| formula | space group | method | distance to the next valence band [eV] |
|---|---|---|---|
| SrLa2Te4 | Cmcm | r²SCAN+rVV10 | 0.09 |
| Zr3WN6 | Cmc21 | r2SCAN meta-GGA | 0.05 |
| La3PS6 | Cmc21 | r²SCAN+rVV10 | 0.00 |
| RbK2LiCl4 | Cmcm | r²SCAN+rVV10 | 0.00 |